First-principles data

tetragonal Sr₂ZnSn₂OS₆ in P-42₁m | r²SCAN+rVV10 | lattice constant a 9.649 Å | lattice constant c 6.325 Å [experimental value: a = 9.664, c = 6.33 Å (tetragonal)]
w-AlN, geometry optimized with r2SCAN | G₀W₀@PBE | computed band gap 6.0 eV [experimental value: band gap 6.2 eV (2H, direct)]
tetragonal CeRhIn₅ in P4/mmm | r²SCANh | formation energy -0.7 eV per atom
L21 Cu₂NiSn | OFR2 | net magnetic moment 0.0 μB per atom
tetragonal TlInSe₂ in I4/mcm | r²SCAN+rVV10, Reuss's bound at 300 K | bulk modulus 28 GPa
Li2Mo2O5(SeO3)2 in Pmn21 | r²SCAN+D3 | volume 13 Å³ per atom
rock-salt KF, geometry optimized with r2SCAN | r²SCAN0 | computed least direct gap 9.42 eV [experimental value: band gap 10.7 eV (rocksalt)]
cubic Cs₂TlAgBr₆ in Fm-3m | revTPSS | formation energy -1.1 eV per atom